Computed values

NaTlCdF$_{6}$ [Imm2] (element: F, temperature: 800, vacancies: 0) was studied in PET-MAD, by classical dynamics (remark: the mean slope of a curved Arrhenius plot), where its activation energy of F's diffusion in the perfect crystal, in dynamics under a universal potential equals 0.65 eV.

K$_{3}$LaF$_{6}$ [P2$_{1}$/c] (element: F, temperature: 800, vacancies: 0) was studied in PET-MAD, by classical dynamics, where its activation energy of F's diffusion in the perfect crystal, in dynamics under a universal potential equals 0.42 eV.

hexagonal Rb2ThF6 [P-62m] (element: F, temperature: 800, vacancies: 0) was studied in PET-MAD, by classical dynamics, where its activation energy of F's diffusion in the perfect crystal, in dynamics under a universal potential equals 0.25 eV.

Within PET-MAD, by classical dynamics, Ba$_{3}$AlGeF$_{5}$ [R$\bar{3}$m] (element: F, temperature: 800, vacancies: 0) is found to have an activation energy of F's diffusion in the perfect crystal, in dynamics under a universal potential of 1.04 eV.